DFT results

compound; space group; method; result
AgICl5; P-1; r2SCAN+rVV10; "electrons per atom (filled shells, Ag 4d) 9.5; band centre from the valence band top (filled shells, Ag 4d) -3.53 eV; electrons per atom (filled shells, I 5p) 4.0; electrons per atom (filled shells, Cl 3p) 5.4; band centre from the valence band top (filled shells, Cl 3p) -2.43 eV"
LaYGeS; R3m; r2SCAN+rVV10; "electrons per atom (filled shells, Ge 4p) 3.1; band centre from the Fermi level (filled shells, Ge 4p) -1.10 eV; electrons per atom (filled shells, S 3p) 4.7; band centre from the Fermi level (filled shells, S 3p) -4.07 eV"
Zr2RhZn2In6; P4/mmm; r²SCAN; "electrons per atom (filled shells, In 5s) 1.1; band centre from the Fermi level (filled shells, In 5s) -6.26 eV; electrons per atom (filled shells, In 5p) 2.1; band centre from the Fermi level (filled shells, In 5p) -3.70 eV"
SrPdBN; P4/nmm; r²SCAN; "electrons per atom (filled shells, Pd 4d) 9.2; band centre from the Fermi level (filled shells, Pd 4d) -3.70 eV; electrons per atom (filled shells, B 2p) 2.0; band centre from the Fermi level (filled shells, B 2p) -5.09 eV; electrons per atom (filled shells, N 2p) 4.4; band centre from the Fermi level (filled shells, N 2p) -4.10 eV"
hcp zinc; -; r²SCAN; "electrons per atom (filled shells, Zn 3d) 10; band centre from the Fermi level (filled shells, Zn 3d) -7.98 eV"
La3Fe2Sn4; C2/m; r²SCAN; "electrons per atom (filled shells, Sn 5s) 1.4; band centre from the Fermi level (filled shells, Sn 5s) -7.46 eV; electrons per atom (filled shells, Sn 5p) 2.9; band centre from the Fermi level (filled shells, Sn 5p) -2.24 eV"
Y2Fe3Ga9; Cmcm; r²SCAN; "electrons per atom (filled shells, Y 4d) 2.3; band centre from the Fermi level (filled shells, Y 4d) -2.66 eV; electrons per atom (filled shells, Fe 3d) 6.8; band centre from the Fermi level (filled shells, Fe 3d) -2.24 eV; electrons per atom (filled shells, Ga 4s) 1.1; band centre from the Fermi level (filled shells, Ga 4s) -6.69 eV"
Sb4O2S3; P-1; r2SCAN+rVV10; "electrons per atom (filled shells, Sb 5s) 1.7; band centre from the valence band top (filled shells, Sb 5s) -8.31 eV; electrons per atom (filled shells, Sb 5p) 2.0; band centre from the valence band top (filled shells, Sb 5p) -3.89 eV; electrons per atom (filled shells, O 2p) 5.0; band centre from the valence band top (filled shells, O 2p) -4.78 eV"
Hf2ON2; P1; r²SCAN; "electrons per atom (filled shells, Hf 5d) 1.9; band centre from the valence band top (filled shells, Hf 5d) -3.43 eV; electrons per atom (filled shells, O 2p) 5.0; band centre from the valence band top (filled shells, O 2p) -4.19 eV; electrons per atom (filled shells, N 2p) 4.2; band centre from the valence band top (filled shells, N 2p) -2.29 eV"
Sc12Cu5Bi; Immm; r²SCAN; "electrons per atom (filled shells, Bi 6p) 4.1; band centre from the Fermi level (filled shells, Bi 6p) -3.47 eV"
CaLaBiO; P4/nmm; r2SCAN+rVV10; "electrons per atom (filled shells, La 5d) 1.6; band centre from the Fermi level (filled shells, La 5d) -3.11 eV; electrons per atom (filled shells, La 4f) 0.2; band centre from the Fermi level (filled shells, La 4f) -2.80 eV; electrons per atom (filled shells, Bi 6s) 1.7; band centre from the Fermi level (filled shells, Bi 6s) -9.83 eV"
C14H8Ag2N8; P-1; r2SCAN+rVV10; "electrons per atom (filled shells, Ag 4d) 9.8; band centre from the valence band top (filled shells, Ag 4d) -2.01 eV; electrons per atom (filled shells, C 2p) 2.5; band centre from the valence band top (filled shells, C 2p) -5.19 eV; electrons per atom (filled shells, N 2p) 3.6; band centre from the valence band top (filled shells, N 2p) -4.03 eV"
Sr2MgGa4Sn3; P-4m2; r²SCAN; "electrons per atom (filled shells, Sn 5p) 2.9; band centre from the Fermi level (filled shells, Sn 5p) -3.55 eV"
M-type hexaferrite BaFe12O19; -; r2SCAN+U; "electrons per atom (filled shells, Ba 5p) 5.9; band centre from the valence band top (filled shells, Ba 5p) -10.79 eV; electrons per atom (filled shells, Fe 3d) 5.7; band centre from the valence band top (filled shells, Fe 3d) -5.80 eV; electrons per atom (filled shells, O 2p) 5.2; band centre from the valence band top (filled shells, O 2p) -3.16 eV"
C16H13NO2S; Cc; r2SCAN+rVV10; "electrons per atom (filled shells, C 2p) 2.7; band centre from the valence band top (filled shells, C 2p) -5.53 eV; electrons per atom (filled shells, H 1s) 0.6; band centre from the valence band top (filled shells, H 1s) -6.02 eV; electrons per atom (filled shells, O 2p) 4.3; band centre from the valence band top (filled shells, O 2p) -5.56 eV"
Ba8Rh3Pt; R-3m; r2SCAN+rVV10; "electrons per atom (filled shells, Ba 5p) 6.0; band centre from the Fermi level (filled shells, Ba 5p) -13.72 eV; electrons per atom (filled shells, Rh 4d) 9.1; band centre from the Fermi level (filled shells, Rh 4d) -1.49 eV; electrons per atom (filled shells, Pt 5d) 9.5; band centre from the Fermi level (filled shells, Pt 5d) -2.82 eV"
Ca7H12I2; P-6; r²SCAN; "electrons per atom (filled shells, H 1s) 1.6; band centre from the valence band top (filled shells, H 1s) -1.56 eV; electrons per atom (filled shells, I 5p) 5.7; band centre from the valence band top (filled shells, I 5p) -2.56 eV"
Pd2Ag; C2/m; r²SCAN; "electrons per atom (filled shells, Pd 4d) 9.4; band centre from the Fermi level (filled shells, Pd 4d) -2.10 eV; electrons per atom (filled shells, Ag 4d) 9.8; band centre from the Fermi level (filled shells, Ag 4d) -4.15 eV"
C13H19NO5; P21; r2SCAN+rVV10; "electrons per atom (filled shells, C 2p) 2.7; band centre from the valence band top (filled shells, C 2p) -4.94 eV; electrons per atom (filled shells, H 1s) 0.7; band centre from the valence band top (filled shells, H 1s) -5.23 eV; electrons per atom (filled shells, O 2p) 4.5; band centre from the valence band top (filled shells, O 2p) -3.53 eV"
CaMg2Ag2; I4/mmm; r²SCAN; "electrons per atom (filled shells, Ag 4d) 9.9; band centre from the Fermi level (filled shells, Ag 4d) -5.26 eV"
CuAl2-type Zr2Ni; -; r²SCAN; "electrons per atom (filled shells, Zr 4d) 3.2; band centre from the Fermi level (filled shells, Zr 4d) -1.59 eV; electrons per atom (filled shells, Ni 3d) 8.8; band centre from the Fermi level (filled shells, Ni 3d) -2.36 eV"
Sc3Rh; Pnma; r²SCAN; "electrons per atom (filled shells, Sc 3d) 1.8; band centre from the Fermi level (filled shells, Sc 3d) -1.63 eV; electrons per atom (filled shells, Rh 4d) 8.4; band centre from the Fermi level (filled shells, Rh 4d) -3.05 eV"
Ba2Ca2Sb2S; I4/mmm; r2SCAN+rVV10; "electrons per atom (filled shells, S 3p) 5.4; band centre from the valence band top (filled shells, S 3p) -3.62 eV"
Sc2NbRu3; Cmmm; r²SCAN; "electrons per atom (filled shells, Sc 3d) 1.8; band centre from the Fermi level (filled shells, Sc 3d) -2.07 eV; electrons per atom (filled shells, Nb 4d) 4.0; band centre from the Fermi level (filled shells, Nb 4d) -2.94 eV; electrons per atom (filled shells, Ru 4d) 7.4; band centre from the Fermi level (filled shells, Ru 4d) -2.27 eV"